r2SCAN+SOC run on GaSbSe₃, two-dimensional (2D) nanosheet (remark: doubtful) finished: ionization potential (IP) = 5.0 eV